CdZn₃W₄O₁₆ (cadmium zinc tungsten oxide) in No. 3, biaxial ε∥ = +2%, (100) plane; DFT-r2SCAN; lowest optical phonon at the zone centre (negative if imaginary): 59.71 cm⁻¹; mean electronic relative permittivity: 4.719; long-wavelength refractive index (mean over directions): 2.172
AgHg2BSe4 in I-4, +0.8% biaxial strain in the (001) plane; DFT-r2SCAN; lowest optical phonon at the zone centre (negative if imaginary): 13.81 cm⁻¹
Co2NiIn3 in C2/m; DFT-r2SCAN; lowest optical phonon at the zone centre (negative if imaginary): 47.90 cm⁻¹
TlIrTe₂ (thallium iridium telluride) in No. 164; LDA+SOC; lowest optical phonon at the zone centre (negative if imaginary): 35.52 cm⁻¹
Ga₃PAsSb in No. 8, keeping the In₃PAsSb lattice; SevenNet-0 (machine-learned potential); lowest optical phonon at the zone centre (negative if imaginary): 46.82 cm⁻¹
YTa2Ge2 in I4/mmm; DFT-PBEsol; lowest optical phonon at the zone centre (negative if imaginary): 129.8 cm⁻¹; resistivity from phonons at 300 K (in the basal plane): 9.669 μΩ cm; resistivity from phonons at 300 K (along c): 25.75 μΩ cm; electron-phonon coupling constant λ: 0.195; electrons' mean free path at 300 K: 15.73 nm
Y₂In₂S (yttrium indium sulfide) in No. 166, biaxial ε∥ = +1%, (0001) plane; PET-MAD-S 1.6 (machine-learned potential); lowest optical phonon at the zone centre (negative if imaginary): 38.56 cm⁻¹
intermetallic Pt₃Pd in No. 139; DFT-PBEsol; lowest optical phonon at the zone centre (negative if imaginary): 113.5 cm⁻¹
B2PAs in P-4m2; MACE-MPA-0 (machine-learned potential); lowest optical phonon at the zone centre (negative if imaginary): 216.0 cm⁻¹
TiPtS4 in P-3m1; rVV10; lowest optical phonon at the zone centre (negative if imaginary): 35.73 cm⁻¹
MoNbCSn in No. 164; DFT-PBEsol; lowest optical phonon at the zone centre (negative if imaginary): 64.16 cm⁻¹; resistivity from phonons at 300 K (in the basal plane): 26.34 μΩ cm; resistivity from phonons at 300 K (along c): 46.17 μΩ cm; electron-phonon coupling constant λ: 0.599; electrons' mean free path at 300 K: 4.129 nm
LaPtSn3 in I4mm; DFT-HSE06; lowest optical phonon at the zone centre (negative if imaginary): 51.41 cm⁻¹
potassium trithiotellurite in No. 9; DFT-r2SCAN; lowest optical phonon at the zone centre (negative if imaginary): 47.55 cm⁻¹; mean electronic relative permittivity: 3.655; long-wavelength refractive index (mean over directions): 1.912
Cr₂S₃Se in No. 156, external pressure of 6 GPa; LDA+U; lowest optical phonon at the zone centre (negative if imaginary): 54.92 cm⁻¹
Cu7Si in Fm-3m, +1% uniaxial strain along [110]; DFT-HSE06; lowest optical phonon at the zone centre (negative if imaginary): 76.86 cm⁻¹
KBe₄As₃ (potassium beryllium arsenide) in No. 123; PET-MAD-S 1.6 (machine-learned potential); lowest optical phonon at the zone centre (negative if imaginary): 84.75 cm⁻¹; mean lattice thermal conductivity at 300 K: 5.042 W/(m K); lattice thermal conductivity across the c axis at 300 K: 6.986 W/(m K); lattice thermal conductivity along the c axis at 300 K: 1.153 W/(m K); mean lattice thermal conductivity at 300 K with a single isotope of each element: 5.051 W/(m K)
In5P2As2Sb in Cm, +0.8% uniaxial strain along [100]; DFT-PBEsol; lowest optical phonon at the zone centre (negative if imaginary): 38.77 cm⁻¹
germanium(IV) selenide in No. 152; PET-MAD-S 1.6 (machine-learned potential); lowest optical phonon at the zone centre (negative if imaginary): 12.80 cm⁻¹
InGa₅Sb₅As in No. 156; PET-OMat-S+D3(BJ) (machine-learned potential); lowest optical phonon at the zone centre (negative if imaginary): 25.09 cm⁻¹
ScInN2 in C2/m; DFT-r2SCAN; lowest optical phonon at the zone centre (negative if imaginary): 126.9 cm⁻¹; mean lattice thermal conductivity at 300 K: 11.02 W/(m K); mean lattice thermal conductivity at 300 K with a single isotope of each element: 11.03 W/(m K)
intermetallic NbCoNiAl in No. 216; SevenNet-l3i5 (machine-learned potential); lowest optical phonon at the zone centre (negative if imaginary): -45.43 cm⁻¹
CsY₂TlTe₄ (cesium yttrium thallium telluride) in No. 187; rVV10+SOC; lowest optical phonon at the zone centre (negative if imaginary): 30.76 cm⁻¹
In₃Al₄P₇ (indium aluminum phosphide) in No. 160, +3.6% [1-100] uniaxial strain, lateral dimensions fixed; DFT-PBEsol; lowest optical phonon at the zone centre (negative if imaginary): 37.21 cm⁻¹; mean electronic relative permittivity: 9.528; long-wavelength refractive index (mean over directions): 3.087
Zn₄SSe₃ in No. 121, uniaxially strained by -1% along [001]; DFT-r2SCAN; lowest optical phonon at the zone centre (negative if imaginary): 75.71 cm⁻¹; mean electronic relative permittivity: 6.158; long-wavelength refractive index (mean over directions): 2.481; birefringence (extraordinary less ordinary index): -0.010